Computed values

With DD-PBE0 on HSE06 geometries, we obtain for a vacancy of Si in Si2N2O (Cmc21) (charge -1, spin 1/2, about C1 symmetry, nucleus: Si with 2 O at 1.66 to 1.81 Å and 3 N at 1.81 to 2.01 Å, part of the defect, 3.55 Å from the atom with the most spin) (remark: this charge is never the stable one; the isotropic part lacks core polarization) a Si-29 contact hyperfine constant of 0.32 MHz and a ²⁹Si anisotropic HFCC A$_{aniso}$ (A∥ = A$_{iso}$ + 2A_aniso) of -0.31 MHz. With HSE06 on r2SCAN geometries, we obtain for an O atom (bonded to 4 Zn at 1.95 to 2.03 Å) in amorphous ternary oxide containing gallium and zinc in a mole ratio of 1 to 5 (defect-free quenched configuration #2) (remark: such values missed their lab check; a learned potential made the glass; the sign means little, as η is near 1) an electric quadrupole coupling constant C_Q of the O-17 nucleus of -2.29 MHz. Calculations on an In atom (bonded to 5 O; 3.52 Å from the defect) at an O vacancy (charge 0; the missing O was bonded to 1 In and 2 Zn; nearest metals In at 1.7 Å, Zn at 1.7 Å, Zn at 2.6 Å, In at 3.5 Å and In at 3.6 Å) in amorphous ternary oxide containing indium and zinc in a mole ratio of 5 to 1 with HSE06 on r2SCAN geometries (remark: such values missed their lab check, which had only other elements; a learned potential made the glass) yield a C_Q(¹¹⁵In) of 206 MHz. Calculations on the reaction PH2C(CH3)3(g) → PHC(CH3)3* + H* (dissociative adsorption) at the two atoms of one dimer (bare Si and bare Si) on otherwise H-covered Si(001)-2×1 (2.36 nm² cell) with HSE06-D3(BJ)//r2SCAN+rVV10 with a ωB97M-V cluster correction (remark: r2SCAN+rVV10 missed its lab check on barriers) yield an E$_{a}$ (relative to the adsorbed state) of 0.90 eV, an apparent activation energy (TS relative to the separated reactants) of -0.76 eV and a reverse activation energy of 1.94 eV. With r2SCAN-D4//ωB97X-D3(BJ), we obtain for gas-phase dissociative electron capture by [GaCl$_{3}$(thf)] producing a free Cl atom and [GaCl$_{2}$(thf)]⁻ in the form of a weakly bound ion–molecule complex (thf: tetrahydrofuran) (remark: not checked against measurements) a thermochemical threshold at 0 K of 2.01 eV. Calculations on vacancy-mediated migration of Cu in molybdenum phosphide (P$\bar{6}$m2) (substitutional on the Mo site, paired with V_Mo) with optB86b-vdW on r2SCAN geometries (remark: not checked against measurements; a structure wasn't relaxed in its final electronic state) yield a binding energy of the solute–vacancy pair (positive values mean binding) of 0.15 eV. With r2SCAN+rVV10 on rev-vdW-DF2 geometries, we obtain for an ordered monolayer of the silanetriol C8H20O3Si (O-H* + R-Si(OH)3 → O-Si(OH)2R* + H2O, R = octyl) on (0001)-oriented alpha-quartz SiO$_{2}$ substrate with 9.7 geminal surface hydroxyls per nm² (1-molecule cell, 4.87 molecules/nm²) (remark: not checked against measurements; the silanes aren't cross-linked) an energy change per molecule on reaction of the gas with the uncoated surface (negative if energy is released) of -1.05 eV. Calculations on a C-on-Si antisite defect paired with a C interstitial in 4H-silicon carbide (4H polytype, charge -1, Cs symmetry, atom: the other of the defect's two C, with 3 C as neighbours) with r2SCAN yield a largest eigenvalue of the on-site force-constant matrix (all other atoms held fixed) of 49.3 eV/Å², an on-site force constant along the intermediate principal axis (all other atoms fixed) of 34.1 eV/Å² and an on-site force constant along the softest direction (all other atoms fixed) of 7.89 eV/Å². With rev-vdW-DF2 on r2SCAN+rVV10 geometries, we obtain for the reaction Si-CH3 + NH3 → Si-NH2 + CH4 of one molecule with one Si-CH3 bond in organosilicate glass (SiCOH) with one methyl group to each Si (modelled as Si22C22O33H66) (at one 1.83 Å bond picked as typical, with the attacked Si bonded to 3 O and 1 C, and the leaving C to 3 H and 1 Si at angles of 110°, 111° and 111° to the bond) (remark: the same calculation in r2SCAN+rVV10 missed its lab check on reaction energies; the glass is a bond-switching model; the molecule splits at another bond first) an E(reacted glass) + E(gas-phase by-product) − E(pristine glass) − E(gas-phase reactant) of -0.63 eV. With r2SCAN+rVV10, we obtain for La/W co-substituted Pca2₁ ZrO$_{2}$ (La on 6.25% of cation sites, W on 3.12% of cation sites) (mechanically free, single Zr$_{29}$La$_{2}$WO$_{64}$ SQS, monodomain, long axis as 1, polarization as 3, sign of P taken from the fluorite reference) an e33^clamped-ion of 0.65 C m⁻², an internal-strain contribution to the piezoelectric constant e33 of -2.64 C m⁻² and a clamped-ion C33 of 415 GPa. With r2SCAN, we obtain for substitutional Rh on the Ni site in amorphous Ni$_{50}$Ta$_{50}$ (averaged over sites) (remark: this method missed its lab check; a learned potential made the glass; only 2 sites gave a value; sites were chosen for an easy hop of the host's atom) a Q − Q$_{self}$ for the vacancy hop, with Ni as the self-diffusing atom (barrier difference less binding) of -0.25 eV. Calculations on an O atom (bonded to 1 Ga and 2 Zn; 3.41 Å from the defect) at interstitial H (charge +1; as a hydroxyl; nearest metals Zn at 2.3 Å, Ga at 2.5 Å, Zn at 2.6 Å, Ga at 2.7 Å and Zn at 3.4 Å) in amorphous InGaZnO$_{4}$ (a-InGaZnO$_{4}$) with r2SCAN (remark: such values missed their lab check; a learned potential made the glass) yield an electric quadrupole coupling constant C_Q of the O-17 nucleus of 5.14 MHz and an asymmetry parameter of the nuclear quadrupole interaction of 0.47.